Relaxed structures from a DFT study of the etch step (*N)2(*NH)Hf(NH2) + HCl(g) → (*N)2(*NH)HfCl + NH3(g) (HCl replacing NH2; Hf in place of the reacting Si atom; the site also has a dative bond to *NH) on β-Si3N4(0001) with 6.0 NH2 and 6.0 NH per nm²

They can include metastable forms, forms that only their symmetry keeps from distorting, and reference structures, such as a clean host or a free molecule. Many lattices were held, and may come from another functional. Learned potentials proposed many of the starting structures, and made any amorphous part.

A slab (1 Cl, 46 H, 1 Hf, 69 N and 44 Si atoms), relaxed in r2SCAN+rVV10 with the first 60 atoms held:
161
Lattice="13.1581 0 0 -6.5791 11.3953 0 0 0 25" pbc="T T F"
H 10.907 0.976 6
H 6.859 1.361 6
H 1.971 1.461 6
H 4.328 4.775 6
H 0.28 5.159 6
H 8.55 5.26 6
H -2.251 8.573 6
H 6.859 8.958 6
H 1.971 9.058 6
H 4.546 1.866 6.36
H -0.657 2.727 6.36
H 9.269 3.005 6.359
H -2.033 5.664 6.36
H 5.922 6.525 6.36
H 2.689 6.803 6.359
H 4.546 9.463 6.36
H -0.657 10.323 6.36
H -3.89 10.602 6.359
N 8.772 0 7.197
Si 10.487 0.212 7.197
Si 7.731 1.379 7.197
Si 1.52 2.207 7.197
N -0.203 2.392 7.197
N 4.609 2.426 7.197
N 8.752 2.779 7.197
N 2.193 3.798 7.197
Si 3.908 4.011 7.197
Si 1.152 5.177 7.197
Si 8.099 6.006 7.197
N -1.97 6.225 7.197
N 6.376 6.191 7.197
N 2.173 6.577 7.197
N -4.386 7.597 7.197
Si -2.672 7.809 7.197
Si 7.731 8.975 7.197
Si 1.52 9.804 7.197
N -0.203 9.989 7.197
N 4.609 10.023 7.197
N -4.406 10.375 7.197
N 4.386 0 8.649
N 10.985 1.02 8.649
N 1.97 1.372 8.649
N 6.783 1.406 8.649
Si 5.059 1.591 8.649
Si -1.152 2.42 8.649
Si 9.251 3.586 8.649
N -2.193 3.799 8.649
N 4.406 4.818 8.649
N 0.203 5.205 8.649
N 8.549 5.171 8.649
Si -1.52 5.389 8.649
Si 5.427 6.218 8.649
Si 2.672 7.384 8.649
N 4.386 7.597 8.649
N -2.173 8.617 8.649
N 1.97 8.969 8.649
N 6.782 9.003 8.649
Si 5.059 9.188 8.649
Si -1.152 10.017 8.649
Si -3.908 11.183 8.649
N 8.764 0.019 10.134
Si 10.489 0.213 10.107
Si 7.724 1.408 10.117
Si 1.511 2.212 10.094
N -0.218 2.394 10.105
N 4.607 2.413 10.097
N 8.752 2.808 10.107
N 2.197 3.806 10.14
Si 3.914 4.005 10.107
Si 1.16 5.192 10.111
Si 8.084 5.996 10.104
N -1.955 6.21 10.098
N 6.361 6.194 10.094
N 2.181 6.598 10.1
N 8.769 7.58 10.133
Si -2.669 7.791 10.096
Si 7.734 8.962 10.096
Si 1.518 9.817 10.097
N -0.206 9.979 10.087
N 4.611 10.018 10.091
N -4.361 10.317 10.06
N 2.017 1.301 11.424
N -2.175 8.604 11.548
Si -1.14 9.984 11.541
Si -3.872 11.154 11.474
N 10.981 1.011 11.563
N 6.767 1.453 11.579
Si 5.035 1.567 11.551
Si -1.138 2.398 11.592
Si 9.257 3.614 11.571
N 4.43 4.801 11.568
N 0.227 5.22 11.574
N 8.541 5.192 11.569
Si -1.494 5.381 11.561
Si 5.419 6.223 11.556
Si 2.667 7.421 11.557
N 4.39 7.613 11.643
N 1.961 8.996 11.554
N 6.804 9.063 11.561
Si 5.074 9.206 11.558
N -2.168 11.355 11.609
N -2.179 3.796 11.664
N 4.34 2.35 12.948
N -2.029 6.259 12.928
N 6.438 6.278 12.926
N -0.155 9.994 12.935
N 4.555 10.069 12.939
Si 10.458 0.243 13.027
Si 7.713 1.396 13.043
N -0.152 2.338 12.999
N 8.747 2.756 12.962
Si 3.914 4.046 13.043
Si 8.13 6.074 13.01
N 2.161 6.576 12.95
Si -2.675 7.832 13.007
Si 7.721 9.05 13.034
Si 1.543 9.819 13.022
N -4.43 10.478 12.973
Si 1.148 5.192 13.052
N 8.747 0.02 13.159
N -4.383 7.681 13.17
Hf 1.802 1.913 13.338
N 2.233 3.894 13.281
H 9.524 2.662 13.621
H -2.436 5.633 13.624
H 2.914 6.543 13.636
H 6.091 6.955 13.607
H 4.168 9.435 13.639
H 4.934 2.054 13.737
H -0.491 3.047 13.659
H -3.67 10.39 13.65
H -0.602 10.477 13.707
N 6.724 1.548 14.441
N 4.529 4.829 14.438
N 0.127 5.116 14.438
N 8.696 5.258 14.423
N -2.193 8.683 14.448
N 2.093 9.015 14.446
N 6.731 8.968 14.443
N 10.849 1.134 14.45
H 8.477 4.274 14.511
H 5.501 5.095 14.494
H -0.563 5.836 14.59
H 1.789 8.063 14.6
H -1.192 8.682 14.612
H 6.078 9.73 14.574
H 11.817 1.326 14.665
H 6.732 2.444 14.909
H 6.477 0.803 15.094
H 10.326 0.864 15.273
H 4.143 4.523 15.32
H 0.585 4.834 15.294
H 8.577 5.754 15.296
H -2.669 8.297 15.258
H 7.261 8.814 15.292
H 2.033 9.572 15.289
Cl 2.103 1.2 15.668
H -1.887 10.437 15.738
N -1.347 11.089 16.307
H 4.575 0.429 16.556
H -1.109 10.604 17.166

A slab (1 Cl, 46 H, 1 Hf, 69 N and 44 Si atoms), relaxed in r2SCAN+rVV10 with the first 60 atoms held:
161
Lattice="13.1581 0 0 -6.5791 11.3953 0 0 0 25" pbc="T T F"
H 10.907 0.976 6
H 6.859 1.361 6
H 1.971 1.461 6
H 4.328 4.775 6
H 0.28 5.159 6
H 8.55 5.26 6
H -2.251 8.573 6
H 6.859 8.958 6
H 1.971 9.058 6
H 4.546 1.866 6.36
H -0.657 2.727 6.36
H 9.269 3.005 6.359
H -2.033 5.664 6.36
H 5.922 6.525 6.36
H 2.689 6.803 6.359
H 4.546 9.463 6.36
H -0.657 10.323 6.36
H -3.89 10.602 6.359
N 8.772 0 7.197
Si 10.487 0.212 7.197
Si 7.731 1.379 7.197
Si 1.52 2.207 7.197
N -0.203 2.392 7.197
N 4.609 2.426 7.197
N 8.752 2.779 7.197
N 2.193 3.798 7.197
Si 3.908 4.011 7.197
Si 1.152 5.177 7.197
Si 8.099 6.006 7.197
N -1.97 6.225 7.197
N 6.376 6.191 7.197
N 2.173 6.577 7.197
N -4.386 7.597 7.197
Si -2.672 7.809 7.197
Si 7.731 8.975 7.197
Si 1.52 9.804 7.197
N -0.203 9.989 7.197
N 4.609 10.023 7.197
N -4.406 10.375 7.197
N 4.386 0 8.649
N 10.985 1.02 8.649
N 1.97 1.372 8.649
N 6.783 1.406 8.649
Si 5.059 1.591 8.649
Si -1.152 2.42 8.649
Si 9.251 3.586 8.649
N -2.193 3.799 8.649
N 4.406 4.818 8.649
N 0.203 5.205 8.649
N 8.549 5.171 8.649
Si -1.52 5.389 8.649
Si 5.427 6.218 8.649
Si 2.672 7.384 8.649
N 4.386 7.597 8.649
N -2.173 8.617 8.649
N 1.97 8.969 8.649
N 6.782 9.003 8.649
Si 5.059 9.188 8.649
Si -1.152 10.017 8.649
Si -3.908 11.183 8.649
N 8.763 0.015 10.131
Si 10.488 0.213 10.104
Si 7.73 1.405 10.107
Si 1.512 2.204 10.114
N -0.216 2.392 10.098
N 4.61 2.414 10.092
N 8.751 2.808 10.105
N 2.198 3.801 10.144
Si 3.911 4.007 10.108
Si 1.157 5.185 10.117
Si 8.083 5.999 10.102
N -1.95 6.209 10.103
N 6.361 6.196 10.094
N 2.181 6.593 10.096
N 8.772 7.583 10.133
Si -2.665 7.787 10.097
Si 7.737 8.967 10.095
Si 1.516 9.814 10.095
N -0.208 9.98 10.086
N 4.612 10.02 10.09
N -4.366 10.331 10.068
N 1.999 1.319 11.475
Si 5.042 1.564 11.532
Si 2.667 7.411 11.549
N -2.173 8.602 11.548
N 1.966 8.991 11.548
Si -1.144 9.984 11.537
Si -3.891 11.174 11.489
N 10.966 1.018 11.556
N 6.773 1.438 11.568
Si -1.136 2.401 11.577
Si 9.259 3.617 11.565
N 4.426 4.808 11.567
N 0.234 5.21 11.586
N 8.534 5.191 11.568
Si -1.483 5.383 11.573
Si 5.416 6.224 11.554
N 4.389 7.615 11.642
N 6.801 9.055 11.557
Si 5.073 9.205 11.552
N -2.175 11.357 11.623
N -2.182 3.801 11.664
N 4.412 2.384 12.909
N -2.027 6.264 12.944
N 6.432 6.283 12.93
N 2.156 6.56 12.93
N -0.148 9.998 12.927
N 4.564 10.071 12.935
Si 10.474 0.246 13.027
Si 7.728 1.378 13.01
N -0.151 2.328 12.957
N 8.743 2.749 12.953
Si 3.923 4.044 13.049
Si 8.127 6.069 13.009
Si -2.674 7.839 13.012
Si 7.714 9.039 13.027
Si 1.55 9.807 13.015
N -4.434 10.462 12.983
Si 1.156 5.169 13.083
N 8.756 0.01 13.174
N -4.385 7.674 13.173
N 2.25 3.866 13.304
Hf 1.788 1.893 13.447
H 9.515 2.669 13.619
H -2.461 5.636 13.623
H 6.107 6.998 13.584
H 4.192 9.434 13.639
H -3.629 10.275 13.588
H -0.539 10.61 13.636
H 4.924 2.058 13.722
H -0.644 2.775 13.726
H 2.83 6.657 13.682
N 6.716 1.407 14.447
H 5.473 5.189 14.442
N 8.691 5.246 14.418
N -2.233 8.769 14.418
N 2.085 8.991 14.441
N 6.723 8.957 14.438
N 10.847 1.12 14.462
H 8.433 4.274 14.52
N 4.619 4.65 14.498
N 0.262 5.25 14.535
H -0.597 5.775 14.577
H -1.236 8.861 14.574
H 6.095 9.735 14.596
H 4.104 0.369 14.718
H 1.688 8.085 14.654
H 11.803 1.248 14.778
H 6.515 2.341 14.798
N 3.288 0.875 15.059
H 7.129 0.877 15.207
H 10.255 0.881 15.248
H 0.27 4.451 15.156
H 3.991 4.986 15.213
H 8.59 5.751 15.289
H -2.677 8.41 15.257
H 7.239 8.742 15.283
H 2.138 9.571 15.268
H 2.738 0.255 15.648
H 3.622 1.616 15.673
Cl 0.693 1.863 15.823

A slab (1 Cl, 43 H, 1 Hf, 68 N and 44 Si atoms), relaxed in r2SCAN+rVV10 with the first 60 atoms held:
157
Lattice="13.1581 0 0 -6.5791 11.3953 0 0 0 25" pbc="T T F"
H 10.907 0.976 6
H 6.859 1.361 6
H 1.971 1.461 6
H 4.328 4.775 6
H 0.28 5.159 6
H 8.55 5.26 6
H -2.251 8.573 6
H 6.859 8.958 6
H 1.971 9.058 6
H 4.546 1.866 6.36
H -0.657 2.727 6.36
H 9.268 3.005 6.359
H -2.033 5.664 6.36
H 5.922 6.525 6.36
H 2.69 6.803 6.359
H 4.546 9.463 6.36
H -0.657 10.323 6.36
H -3.89 10.602 6.359
N 8.772 0 7.197
Si 10.487 0.212 7.197
Si 7.731 1.378 7.197
Si 1.52 2.207 7.197
N -0.203 2.392 7.197
N 4.609 2.426 7.197
N 8.752 2.779 7.197
N 2.193 3.798 7.197
Si 3.908 4.011 7.197
Si 1.152 5.177 7.197
Si 8.099 6.006 7.197
N -1.97 6.225 7.197
N 6.376 6.19 7.197
N 2.173 6.577 7.197
N -4.386 7.597 7.197
Si -2.672 7.809 7.197
Si 7.731 8.975 7.197
Si 1.52 9.804 7.197
N -0.203 9.989 7.197
N 4.609 10.023 7.197
N -4.406 10.375 7.197
N 4.386 0 8.649
N 10.985 1.02 8.649
N 1.97 1.372 8.649
N 6.782 1.406 8.649
Si 5.059 1.591 8.649
Si -1.152 2.42 8.649
Si 9.251 3.586 8.649
N -2.193 3.798 8.649
N 4.406 4.818 8.649
N 0.203 5.205 8.649
N 8.549 5.171 8.649
Si -1.52 5.39 8.649
Si 5.427 6.218 8.649
Si 2.672 7.384 8.649
N 4.386 7.597 8.649
N -2.173 8.617 8.649
N 1.97 8.969 8.649
N 6.782 9.003 8.649
Si 5.059 9.188 8.649
Si -1.152 10.017 8.649
Si -3.908 11.183 8.649
N 8.764 0.02 10.139
Si 10.49 0.213 10.108
Si 7.726 1.41 10.114
Si 1.509 2.21 10.094
N -0.219 2.396 10.106
N 4.609 2.412 10.1
N 8.755 2.808 10.107
N 2.197 3.805 10.141
Si 3.914 4.003 10.109
Si 1.159 5.191 10.112
Si 8.084 5.997 10.103
N -1.953 6.211 10.099
N 6.359 6.191 10.095
N 2.182 6.596 10.1
N 8.77 7.58 10.131
Si -2.668 7.791 10.098
Si 7.736 8.962 10.095
Si 1.518 9.816 10.097
N -0.205 9.98 10.085
N 4.611 10.018 10.092
N -4.36 10.316 10.058
N 2.013 1.297 11.421
Si 5.036 1.561 11.549
N -2.172 8.602 11.547
Si -1.139 9.979 11.54
Si -3.873 11.151 11.475
N 10.983 1.013 11.565
N 6.769 1.456 11.579
Si -1.14 2.405 11.592
Si 9.259 3.62 11.569
N 4.434 4.792 11.575
N 0.228 5.22 11.577
N 8.54 5.194 11.569
Si -1.492 5.391 11.568
Si 5.42 6.218 11.559
Si 2.669 7.418 11.556
N 4.391 7.609 11.644
N 1.963 8.994 11.553
N 6.804 9.06 11.559
Si 5.077 9.202 11.556
N -2.167 11.353 11.61
N -2.179 3.803 11.667
N 4.34 2.345 12.941
N -2.021 6.274 12.937
N 6.44 6.275 12.928
N 2.163 6.574 12.949
N -0.149 10.002 12.93
N 4.556 10.065 12.936
Si 10.468 0.241 13.029
Si 7.724 1.389 13.025
N -0.16 2.349 13.002
N 8.749 2.752 12.955
Si 8.134 6.076 13.011
Si -2.671 7.848 13.021
Si 7.723 9.05 13.033
Si 1.545 9.815 13.021
N -4.434 10.479 12.972
Si 3.916 4.043 13.054
Si 1.151 5.19 13.055
N 8.754 0.017 13.181
N -4.382 7.681 13.168
Hf 1.792 1.911 13.335
N 2.236 3.892 13.287
H 9.517 2.676 13.626
H -2.419 5.646 13.635
H 2.913 6.55 13.639
H 6.097 6.96 13.603
H 4.177 9.428 13.637
H -3.67 10.384 13.646
H -0.567 10.59 13.646
H -0.494 3.064 13.657
H 4.778 1.949 13.774
N 6.71 1.422 14.441
N 4.545 4.809 14.448
N 0.13 5.119 14.442
N 8.697 5.255 14.421
N -2.234 8.756 14.422
N 2.098 9.005 14.441
N 6.73 8.964 14.44
N 10.865 1.127 14.454
H 8.443 4.283 14.535
H 5.508 5.109 14.498
H 11.836 1.334 14.645
H -0.546 5.852 14.598
H 1.778 8.062 14.61
H -1.254 8.877 14.633
H 6.092 9.737 14.582
H 6.462 2.342 14.79
H 7.048 0.866 15.216
H 10.379 0.826 15.288
H 4.149 4.538 15.337
H 0.589 4.833 15.296
H 8.624 5.769 15.289
H -2.764 8.535 15.255
H 7.261 8.796 15.287
H 2.106 9.56 15.285
Cl 2.158 1.195 15.64

A slab (1 Cl, 46 H, 1 Hf, 69 N and 44 Si atoms), relaxed in r2SCAN+rVV10 with the first 60 atoms held:
161
Lattice="13.1581 0 0 -6.5791 11.3953 0 0 0 25" pbc="T T F"
H 10.907 0.976 6
H 6.859 1.361 6
H 1.971 1.461 6
H 4.328 4.775 6
H 0.28 5.159 6
H 8.55 5.26 6
H -2.251 8.573 6
H 6.859 8.958 6
H 1.971 9.058 6
H 4.546 1.866 6.36
H -0.657 2.727 6.36
H 9.269 3.005 6.359
H -2.033 5.664 6.36
H 5.922 6.525 6.36
H 2.689 6.803 6.359
H 4.546 9.463 6.36
H -0.657 10.323 6.36
H -3.89 10.602 6.359
N 8.772 0 7.197
Si 10.487 0.212 7.197
Si 7.731 1.379 7.197
Si 1.52 2.207 7.197
N -0.203 2.392 7.197
N 4.609 2.426 7.197
N 8.752 2.779 7.197
N 2.193 3.798 7.197
Si 3.908 4.011 7.197
Si 1.152 5.177 7.197
Si 8.099 6.006 7.197
N -1.97 6.225 7.197
N 6.376 6.191 7.197
N 2.173 6.577 7.197
N -4.386 7.597 7.197
Si -2.672 7.809 7.197
Si 7.731 8.975 7.197
Si 1.52 9.804 7.197
N -0.203 9.989 7.197
N 4.609 10.023 7.197
N -4.406 10.375 7.197
N 4.386 0 8.649
N 10.985 1.02 8.649
N 1.97 1.372 8.649
N 6.783 1.406 8.649
Si 5.059 1.591 8.649
Si -1.152 2.42 8.649
Si 9.251 3.586 8.649
N -2.193 3.799 8.649
N 4.406 4.818 8.649
N 0.203 5.205 8.649
N 8.549 5.171 8.649
Si -1.52 5.389 8.649
Si 5.427 6.218 8.649
Si 2.672 7.384 8.649
N 4.386 7.597 8.649
N -2.173 8.617 8.649
N 1.97 8.969 8.649
N 6.782 9.003 8.649
Si 5.059 9.188 8.649
Si -1.152 10.017 8.649
Si -3.908 11.183 8.649
N 8.763 0.015 10.131
Si 10.487 0.213 10.105
Si 7.73 1.405 10.107
Si 1.512 2.204 10.114
N -0.217 2.391 10.098
N 4.61 2.415 10.092
N 8.751 2.808 10.105
N 2.197 3.802 10.144
Si 3.911 4.007 10.108
Si 1.157 5.185 10.117
Si 8.084 5.999 10.102
N -1.95 6.209 10.103
N 6.361 6.197 10.094
N 2.18 6.593 10.096
N 8.771 7.583 10.133
Si -2.665 7.788 10.096
Si 7.737 8.968 10.095
Si 1.516 9.814 10.095
N -0.208 9.98 10.086
N 4.612 10.02 10.09
N -4.366 10.331 10.068
N 1.999 1.32 11.475
Si 5.042 1.564 11.532
Si 2.667 7.411 11.549
N -2.173 8.602 11.548
N 1.965 8.992 11.548
Si -1.145 9.984 11.538
Si -3.891 11.175 11.489
N 10.965 1.018 11.557
N 6.773 1.439 11.569
Si -1.137 2.401 11.577
Si 9.258 3.617 11.565
N 4.425 4.809 11.566
N 0.234 5.21 11.586
N 8.533 5.191 11.568
Si -1.484 5.383 11.573
Si 5.416 6.225 11.554
N 4.389 7.615 11.643
N 6.801 9.056 11.557
Si 5.073 9.205 11.553
N -2.175 11.357 11.623
N -2.183 3.8 11.663
N 4.41 2.385 12.908
N -2.029 6.263 12.943
N 6.431 6.284 12.93
N 2.154 6.561 12.929
N -0.148 9.999 12.927
N 4.564 10.071 12.936
Si 10.473 0.246 13.028
Si 7.727 1.379 13.011
N -0.15 2.326 12.956
N 8.743 2.749 12.953
Si 3.923 4.045 13.048
Si 8.126 6.07 13.008
Si -2.675 7.839 13.012
Si 7.714 9.04 13.027
Si 1.549 9.808 13.015
N -4.434 10.463 12.983
Si 1.154 5.169 13.082
N 8.756 0.01 13.177
N -4.386 7.675 13.172
N 2.25 3.868 13.304
Hf 1.789 1.895 13.447
H 9.515 2.671 13.62
H -2.465 5.635 13.621
H 6.106 7.001 13.582
H 4.196 9.434 13.642
H -3.628 10.277 13.587
H -0.541 10.609 13.637
H 4.921 2.058 13.722
H -0.644 2.77 13.727
H 2.826 6.661 13.683
N 6.715 1.408 14.447
H 5.473 5.189 14.442
N 8.69 5.247 14.418
N -2.235 8.768 14.418
N 2.081 8.988 14.44
N 6.723 8.957 14.439
N 10.848 1.121 14.463
H 8.43 4.275 14.519
N 4.619 4.65 14.496
N 0.258 5.252 14.533
H -0.601 5.777 14.572
H 1.679 8.082 14.645
H -1.238 8.856 14.576
H 6.097 9.735 14.599
H 4.111 0.379 14.721
H 11.805 1.248 14.776
H 6.511 2.342 14.796
N 3.286 0.872 15.06
H 7.129 0.881 15.208
H 0.263 4.453 15.154
H 3.989 4.987 15.21
H 10.261 0.877 15.251
H 8.589 5.752 15.288
H -2.683 8.412 15.255
H 7.238 8.737 15.283
H 2.126 9.565 15.27
H 2.736 0.239 15.635
H 3.606 1.607 15.687
Cl 0.695 1.871 15.822

A slab (1 Cl, 46 H, 1 Hf, 69 N and 44 Si atoms), relaxed in r2SCAN+rVV10 with the first 60 atoms held:
161
Lattice="13.1581 0 0 -6.5791 11.3953 0 0 0 25" pbc="T T F"
H 10.907 0.976 6
H 6.859 1.361 6
H 1.971 1.461 6
H 4.328 4.775 6
H 0.28 5.159 6
H 8.55 5.26 6
H -2.251 8.573 6
H 6.859 8.958 6
H 1.971 9.058 6
H 4.546 1.866 6.36
H -0.657 2.727 6.36
H 9.269 3.005 6.359
H -2.033 5.664 6.36
H 5.922 6.525 6.36
H 2.689 6.803 6.359
H 4.546 9.463 6.36
H -0.657 10.323 6.36
H -3.89 10.602 6.359
N 8.772 0 7.197
Si 10.487 0.212 7.197
Si 7.731 1.379 7.197
Si 1.52 2.207 7.197
N -0.203 2.392 7.197
N 4.609 2.426 7.197
N 8.752 2.779 7.197
N 2.193 3.798 7.197
Si 3.908 4.011 7.197
Si 1.152 5.177 7.197
Si 8.099 6.006 7.197
N -1.97 6.225 7.197
N 6.376 6.191 7.197
N 2.173 6.577 7.197
N -4.386 7.597 7.197
Si -2.672 7.809 7.197
Si 7.731 8.975 7.197
Si 1.52 9.804 7.197
N -0.203 9.989 7.197
N 4.609 10.023 7.197
N -4.406 10.375 7.197
N 4.386 0 8.649
N 10.985 1.02 8.649
N 1.97 1.372 8.649
N 6.783 1.406 8.649
Si 5.059 1.591 8.649
Si -1.152 2.42 8.649
Si 9.251 3.586 8.649
N -2.193 3.799 8.649
N 4.406 4.818 8.649
N 0.203 5.205 8.649
N 8.549 5.171 8.649
Si -1.52 5.389 8.649
Si 5.427 6.218 8.649
Si 2.672 7.384 8.649
N 4.386 7.597 8.649
N -2.173 8.617 8.649
N 1.97 8.969 8.649
N 6.782 9.003 8.649
Si 5.059 9.188 8.649
Si -1.152 10.017 8.649
Si -3.908 11.183 8.649
N 8.764 0.019 10.134
Si 10.489 0.213 10.107
Si 7.724 1.408 10.117
Si 1.51 2.212 10.094
N -0.218 2.394 10.105
N 4.607 2.413 10.097
N 8.753 2.808 10.107
N 2.197 3.806 10.14
Si 3.914 4.005 10.107
Si 1.159 5.192 10.112
Si 8.084 5.996 10.104
N -1.955 6.21 10.098
N 6.361 6.194 10.094
N 2.181 6.598 10.1
N 8.769 7.58 10.133
Si -2.669 7.791 10.096
Si 7.734 8.962 10.096
Si 1.518 9.817 10.097
N -0.206 9.98 10.087
N 4.611 10.018 10.091
N -4.361 10.317 10.059
N 2.017 1.3 11.423
N -2.175 8.605 11.548
Si -1.14 9.984 11.541
Si -3.872 11.153 11.473
N 10.982 1.012 11.563
N 6.767 1.453 11.579
Si 5.035 1.567 11.55
Si -1.137 2.398 11.592
Si 9.257 3.614 11.571
N 4.43 4.8 11.568
N 0.227 5.22 11.575
N 8.54 5.192 11.569
Si -1.494 5.382 11.562
Si 5.419 6.222 11.557
Si 2.667 7.42 11.557
N 4.39 7.613 11.643
N 1.961 8.996 11.554
N 6.803 9.063 11.561
Si 5.074 9.206 11.558
N -2.168 11.355 11.609
N -2.178 3.796 11.664
N 4.337 2.349 12.947
N -2.029 6.261 12.929
N 6.438 6.278 12.926
N -0.155 9.995 12.935
N 4.555 10.069 12.939
Si 10.458 0.243 13.027
Si 7.713 1.397 13.044
N -0.152 2.338 13
N 8.747 2.757 12.962
Si 3.914 4.046 13.044
Si 8.13 6.074 13.01
N 2.161 6.576 12.95
Si -2.675 7.833 13.007
Si 7.72 9.051 13.034
Si 1.543 9.82 13.022
N -4.431 10.478 12.972
Si 1.148 5.192 13.053
N 8.747 0.02 13.16
N -4.384 7.682 13.17
Hf 1.804 1.912 13.337
N 2.233 3.894 13.283
H 9.523 2.663 13.622
H -2.434 5.634 13.625
H 2.914 6.544 13.637
H 6.091 6.956 13.606
H 4.169 9.435 13.639
H -3.67 10.389 13.649
H 4.925 2.049 13.738
H -0.49 3.047 13.659
H -0.599 10.485 13.705
N 6.726 1.545 14.442
N 4.531 4.826 14.438
N 0.127 5.117 14.439
N 8.696 5.259 14.423
N -2.2 8.692 14.445
N 2.092 9.016 14.447
N 6.73 8.968 14.442
N 10.85 1.134 14.45
H 8.475 4.276 14.515
H 5.502 5.096 14.493
H -0.562 5.839 14.59
H 1.787 8.064 14.601
H -1.2 8.705 14.614
H 6.079 9.732 14.573
H 11.818 1.327 14.664
H 6.716 2.445 14.903
H 6.489 0.8 15.096
H 10.328 0.864 15.274
H 4.144 4.523 15.321
H 0.584 4.836 15.296
H 8.58 5.758 15.295
H -2.677 8.313 15.258
H 7.26 8.815 15.292
H 2.028 9.573 15.289
Cl 2.12 1.193 15.664
H -1.92 10.489 15.719
N -1.32 11.064 16.309
H 4.66 0.418 16.646
H -1.077 10.498 17.116

A slab (1 Cl, 46 H, 1 Hf, 69 N and 44 Si atoms), relaxed in r2SCAN+rVV10 with the first 60 atoms held:
161
Lattice="13.1581 0 0 -6.5791 11.3953 0 0 0 25" pbc="T T F"
H 10.907 0.976 6
H 6.859 1.361 6
H 1.971 1.461 6
H 4.328 4.775 6
H 0.28 5.159 6
H 8.55 5.26 6
H -2.251 8.573 6
H 6.859 8.958 6
H 1.971 9.058 6
H 4.546 1.866 6.36
H -0.657 2.727 6.36
H 9.269 3.005 6.359
H -2.033 5.664 6.36
H 5.922 6.525 6.36
H 2.689 6.803 6.359
H 4.546 9.463 6.36
H -0.657 10.323 6.36
H -3.89 10.602 6.359
N 8.772 0 7.197
Si 10.487 0.212 7.197
Si 7.731 1.379 7.197
Si 1.52 2.207 7.197
N -0.203 2.392 7.197
N 4.609 2.426 7.197
N 8.752 2.779 7.197
N 2.193 3.798 7.197
Si 3.908 4.011 7.197
Si 1.152 5.177 7.197
Si 8.099 6.006 7.197
N -1.97 6.225 7.197
N 6.376 6.191 7.197
N 2.173 6.577 7.197
N -4.386 7.597 7.197
Si -2.672 7.809 7.197
Si 7.731 8.975 7.197
Si 1.52 9.804 7.197
N -0.203 9.989 7.197
N 4.609 10.023 7.197
N -4.406 10.375 7.197
N 4.386 0 8.649
N 10.985 1.02 8.649
N 1.97 1.372 8.649
N 6.783 1.406 8.649
Si 5.059 1.591 8.649
Si -1.152 2.42 8.649
Si 9.251 3.586 8.649
N -2.193 3.799 8.649
N 4.406 4.818 8.649
N 0.203 5.205 8.649
N 8.549 5.171 8.649
Si -1.52 5.389 8.649
Si 5.427 6.218 8.649
Si 2.672 7.384 8.649
N 4.386 7.597 8.649
N -2.173 8.617 8.649
N 1.97 8.969 8.649
N 6.782 9.003 8.649
Si 5.059 9.188 8.649
Si -1.152 10.017 8.649
Si -3.908 11.183 8.649
N 8.763 0.015 10.13
Si 10.488 0.213 10.104
Si 7.731 1.405 10.107
Si 1.512 2.203 10.114
N -0.217 2.392 10.098
N 4.61 2.414 10.092
N 8.751 2.808 10.105
N 2.197 3.801 10.143
Si 3.911 4.007 10.108
Si 1.157 5.184 10.117
Si 8.083 5.999 10.102
N -1.949 6.209 10.103
N 6.36 6.196 10.094
N 2.18 6.592 10.096
N 8.772 7.583 10.133
Si -2.665 7.788 10.097
Si 7.738 8.967 10.095
Si 1.516 9.814 10.095
N -0.208 9.98 10.086
N 4.612 10.019 10.09
N -4.366 10.331 10.068
N 1.998 1.319 11.475
Si 5.043 1.563 11.531
Si 2.667 7.41 11.549
N -2.173 8.602 11.549
N 1.965 8.991 11.548
Si -1.144 9.983 11.538
Si -3.891 11.175 11.489
N 10.966 1.018 11.556
N 6.773 1.438 11.569
Si -1.137 2.401 11.576
Si 9.259 3.617 11.565
N 4.425 4.808 11.567
N 0.234 5.209 11.586
N 8.534 5.191 11.568
Si -1.483 5.383 11.573
Si 5.415 6.223 11.554
N 4.389 7.614 11.643
N 6.801 9.056 11.557
Si 5.074 9.205 11.552
N -2.175 11.356 11.623
N -2.182 3.801 11.663
N 4.411 2.382 12.908
N -2.027 6.265 12.944
N 6.431 6.282 12.931
N 2.153 6.559 12.928
N -0.147 9.997 12.928
N 4.565 10.071 12.935
Si 10.474 0.246 13.027
Si 7.728 1.379 13.01
N -0.151 2.326 12.956
N 8.744 2.749 12.952
Si 3.923 4.042 13.048
Si 8.126 6.069 13.009
Si -2.675 7.84 13.012
Si 7.714 9.04 13.028
Si 1.55 9.807 13.015
N -4.435 10.464 12.985
Si 1.155 5.167 13.082
N 8.756 0.009 13.175
N -4.386 7.675 13.173
N 2.25 3.865 13.304
Hf 1.788 1.891 13.447
H 9.516 2.671 13.62
H -2.463 5.636 13.622
H 6.104 6.997 13.584
H 4.201 9.434 13.643
H -3.63 10.276 13.589
H -0.539 10.611 13.636
H 4.923 2.054 13.72
H -0.646 2.769 13.726
H 2.821 6.665 13.685
N 6.717 1.41 14.446
H 5.477 5.181 14.441
N 8.693 5.246 14.418
N -2.236 8.771 14.418
N 2.085 8.986 14.439
N 6.722 8.955 14.439
N 10.846 1.122 14.462
H 8.432 4.274 14.522
N 4.621 4.646 14.498
N 0.26 5.251 14.534
H -0.599 5.777 14.572
H -1.239 8.859 14.578
H 6.101 9.736 14.606
H 4.1 0.356 14.723
H 1.677 8.085 14.651
H 11.802 1.247 14.779
H 6.515 2.344 14.795
N 3.294 0.879 15.062
H 7.125 0.88 15.208
H 10.252 0.886 15.247
H 0.263 4.451 15.153
H 3.99 4.996 15.205
H 8.601 5.751 15.289
H -2.686 8.416 15.255
H 7.235 8.726 15.281
H 2.149 9.564 15.267
H 2.738 0.278 15.664
H 3.646 1.625 15.66
Cl 0.691 1.853 15.821
